Task: estimate the ωB97M-V//r2SCAN+rVV10 result for the reaction HfCl2* + F* + HCl(g) → HfCl3* + HF(g) at a top Hf atom (originally bonded to already come out onto the surface, 6.3 Å from its site, and has 6 F) on fluorinated monoclinic HfO2(-111), with 18.3 F per nm² (in a rebuilt form of the surface, 1.31 nm² cell) (remark: not checked against measurements; the surface has many rebuilt forms, and lower ones may exist; the surface is metastable, as it has a lower form).
Answer: energy of reaction for ligand uptake 0.24 eV

Task: estimate the r2SCAN+rVV10 result for the reaction Cu* + CH3OH(g) → Cu(OCH3)* + H* (on O) at a top Cu atom (originally bonded to 1 O) on (111)-oriented Cu2O with a clean surface (simulation cell with a 1.24 nm² cross-section parallel to the surface) (remark: not checked against measurements; its electronic state is in doubt).
Answer: energy of reaction for ligand uptake -0.73 eV

Task: estimate the RPBE//r2SCAN+rVV10 result for the reaction AlH* + F* + H2(g) → AlH2* + HF(g) at a top Al atom (originally bonded to 5 F) on surface site with coordination number 5 on α-AlF3(01-12) (simulation cell with a 1.92 nm² cross-section parallel to the surface) (remark: not checked against measurements; a state may be metastable).
Answer: energy of reaction for ligand uptake 1.87 eV

Task: estimate the ωB97M-V//r2SCAN+rVV10 result for the reaction HfH3* + F* + H2(g) → HfH4* + HF(g) at a top Hf atom (originally bonded to 5 F and 1 O) on amorphous HfO2 film surface carrying 6.7 fluorine atoms per nm² (simulation cell with a 1.19 nm² cross-section parallel to the surface) (remark: not checked against measurements; one patch of a glass that a learned potential made; the surface is metastable, as it has a lower form).
Answer: energy of reaction for ligand uptake 2.14 eV

Task: estimate the RPBE//r2SCAN+rVV10 result for the reaction ZrBr* + F* + SiBr4(g) → ZrBr2* + SiFBr3(g) at a top Zr atom (originally bonded to 6 F) on ZrF4(100) in the β phase (simulation cell with a 1.54 nm² cross-section parallel to the surface) (remark: not checked against measurements; a state may be metastable).
Answer: energy of reaction for ligand uptake 0.26 eV

Q: What does RPBE//r2SCAN+rVV10 give for the reaction Ca* + F* + Hhfac(g) → Ca(hfac)* + HF(g) at a top Ca atom (originally bonded to 7 F) on (111) surface of CaF2 (simulation cell with a 1.52 nm² cross-section parallel to the surface) (remark: not checked against measurements)?
A: The energy of reaction for ligand uptake is 1.08 eV.

Task: estimate the r2SCAN+rVV10 result for the reaction Zr(dmae)* + F* + Hdmae(g) → Zr(dmae)2* + HF(g) (dmae = 2-dimethylaminoethoxide) at a top Zr atom (originally bonded to 6 F) on ZrF4(100) in the β phase (simulation cell with a 1.54 nm² cross-section parallel to the surface) (remark: not checked against measurements; a state may be metastable).
Answer: energy of reaction for ligand uptake 0.16 eV

Task: estimate the rev-vdW-DF2//r2SCAN+rVV10 result for the reaction Zr* + CO(g) → Zr(CO)* at a top Zr atom (originally bonded to already come out onto the surface, 6.4 Å from its site, and has 6 F) on F-covered monoclinic ZrO2(-111), 18.0 F atoms/nm² (on a reconstructed surface, cell area 1.33 nm²) (remark: not checked against measurements; a state may be metastable; the surface has many rebuilt forms, and lower ones may exist; the surface is metastable, as it has a lower form).
Answer: energy of reaction for ligand uptake -0.42 eV